Simulation summary

1. CdPb<sub>3</sub>S<sub>2</sub>Se<sub>2</sub> [R-3m, #166]: GGA-PBEsol volume per atom 25.3 A^3/atom
2. ordered Cs<sub>2</sub>As<sub>0.5</sub>P<sub>2.5</sub> [Cm, #8]: PBEsol+D3(BJ) volume per atom 33.0 A^3/atom
3. IrFeYSi<sub>2</sub> [I-4m2, #119]: GGA-PBEsol volume per atom 15.4 A^3/atom
4. Al3B5N5P3 [Cm]: r2SCAN+D3(BJ)-ATM volume per atom 10.9 A^3/atom
5. Zr<sub>2</sub>PbSrSe<sub>6</sub> [Pmn2<sub>1</sub>, #31]: SevenNet-l3i5 (machine-learned potential) volume per atom 26.7 A^3/atom
6. Bi<sub>6</sub>Sn<sub>3</sub>Sb<sub>2</sub>As [C2/m, #12]: GGA-PBEsol volume per atom 30.1 A^3/atom
7. MoNbTaS<sub>5</sub>Se [P1, #1]: r2SCAN+D3(BJ)-ATM volume per atom 19.5 A^3/atom
8. NbVAu [Cmmm]: r²SCAN volume per atom 16.1 A^3/atom
9. AlGaMgSe<sub>2</sub>TeS [P1, #1]: GGA-PBEsol volume per atom 25.8 A^3/atom
10. Sb<sub>2</sub>Ga<sub>2</sub>O<sub>4</sub>SeS [I4mm, #107]: r²SCAN volume per atom 16.0 A^3/atom
11. W<sub>2</sub>Ta [P6<sub>3</sub>/mmc, #194]: r²SCAN volume per atom 17.3 A^3/atom
12. In<sub>8</sub>IrCu<sub>3</sub> [Pm-3m, #221]: HSE volume per atom 21.3 A^3/atom
13. HgZn<sub>5</sub>S<sub>6</sub> [P1, #1]: DFT-LDA volume per atom 17.8 A^3/atom
14. Ti5Co7 [P-3m1]: MACE-MPA-0 (machine-learned potential) volume per atom 12.9 A^3/atom
15. LaBa<sub>4</sub>O<sub>5</sub> [I4, #79]: GGA-PBEsol volume per atom 19.7 A^3/atom
16. CrMo<sub>2</sub>W [F-43m, #216]: r²SCAN volume per atom 14.8 A^3/atom